First-principles data

Cu diffusion in bulk fcc Rh
functional: RPBE
remark: the same calculation in r2SCAN missed its lab check
migration energy of the Cu–vacancy pair on Rh sites: 1.54 eV